Simulation summary

SnNiMn (space group F-43m, #216) by SevenNet-0 (machine-learned potential) → speed of sound (longitudinal, polycrystalline) 3.854 km/s, transverse wave speed cT in a polycrystalline solid 1.675 km/s, elastic Debye temperature θD 218.8 K
Pt2FeW (space group I4/mmm, #139) by PBEsol → speed of sound (longitudinal, polycrystalline) 5.069 km/s, transverse wave speed cT in a polycrystalline solid 2.762 km/s, elastic Debye temperature θD 380.2 K
Ga3AlIn3P2As5 (space group Cm, #8) by r²SCAN → speed of sound (longitudinal, polycrystalline) 4.956 km/s, transverse wave speed cT in a polycrystalline solid 2.830 km/s, elastic Debye temperature θD 323.0 K
ScHfCoZn (space group P4mm) by PBEsol → speed of sound (longitudinal, polycrystalline) 4.510 km/s, transverse wave speed cT in a polycrystalline solid 2.319 km/s, elastic Debye temperature θD 304.7 K